ordered Hf0.5Ti0.5Ge in P21/m was studied in SevenNet-l3i5 (machine-learned potential) (remark: without LO-TO splitting), where its highest zone-center phonon frequency equals 270 cm⁻¹. K6ZnS4 in P63mc was studied in PBE+U, where its volume equals 29 Å³ per atom. Pb2CGe in P3m1 was studied in GGA-PBE (remark: doubtful: the result may have an error that comes from the set-up or the analysis), where its mean distance from the Pb site to its first shell of neighbours equals 2.527 Å. ordered PdCuIn0.5Ga0.5 in P-6m2 was studied in GGA-PBE, where its formation energy equals -0.3 eV per atom.